Calculated properties

[PBE+D3(BJ)] W4Se5Te3 (P3m1), -1.5% uniaxial strain along [1-100] (remark: doubtful: the gap is so narrow that the bands may be inverted): hole effective mass (harmonic mean over directions) = 1.276 m_0
[RPBE] Pb2ScTaO6 (Amm2, orthorhombic) (remark: doubtful): hole effective mass (harmonic mean over directions) = 0.658 m_0